DFT results

transition-state theory on optB88-vdW//r2SCAN+rVV10 (no better than guessing on published processes) predicts that the initial uptake of dichlorobis(cyclopentadienyl)hafnium with no inhibitor on clean W(110) vs. amorphous SiO₂ with 4.1 OH/nm² (at 10 Pa precursor) (remark: r2SCAN+rVV10 missed its lab check on sticking probabilities; first steps on ideal surfaces, not a film's selectivity; one patch of a glass that a learned potential made; the reference surface relaxed to a lower form; the slab has a lower form; this approach missed its lab check on selectivity; uptake on SiO2 may be too low; uptake on W(110) may be too high) has a log10 of the uptake rate ratio of W(110) to SiO₂ at 250 °C of 2.2 and a log10 of the uptake rate ratio of W(110) to SiO₂ at 350 °C of 3.0.